Calculated properties

| formula | system | theory | remark | nuclear quadrupole coupling constant C_Q of ¹⁷O [MHz] |
|---|---|---|---|---|
| amorphous indium-zinc oxide (1:1 In:Zn) | O atom (bonded to 2 In and 2 Zn; 3.40 Å from the defect) at an O vacancy with one H 2.2 Å away (charge -1; as H on metal; the missing O was bonded to 2 In and 1 Zn; the metals nearest to the vacant site are Zn at 1.7 Å, In at 1.7 Å, In at 1.9 Å, Zn at 3.1 Å and Zn at 3.5 Å) | HSE06 on r²SCAN geometries | such values missed their lab check; a learned potential made the glass; it may ionize in a larger cell; metals trap two of the electrons, and in HSE06 such forms are almost never as stable as charge +1 | -2.36 |